DFT results

Q: What does rev-vdW-DF2 give for Sc8P3Te3S (space group R-3m, rhombohedral)?
A: The density of electronic states g(E) within roughly 0.4 eV on either side of the Fermi level is 0.539 states/eV per atom.

Task: estimate the vdW-DF2 result for Na substituting for Pd in delafossite PdCoO2 (space group R-3m) (1 in 7).
Answer: density of electronic states g(E) within roughly 0.4 eV on either side of the Fermi level 0.513 states/eV per atom

Task: estimate the DFT (PBEsol) result for delta-Pd2Al3 (space group P-3m1, trigonal).
Answer: density of electronic states g(E) within roughly 0.4 eV on either side of the Fermi level 0.239 states/eV per atom

Q: What does r2SCAN meta-GGA give for W2SiN (space group P2)?
A: The density of electronic states g(E) within roughly 0.4 eV on either side of the Fermi level is 0.367 states/eV per atom, the modulus of rigidity (Hill average) is 93.55 GPa, the E_VRH is 252.0 GPa, the Hill-averaged Poisson ratio is 0.347, the longitudinal sound velocity v_l (polycrystalline) is 5.492 km/s and the transverse sound velocity v_t of the polycrystalline aggregate is 2.658 km/s.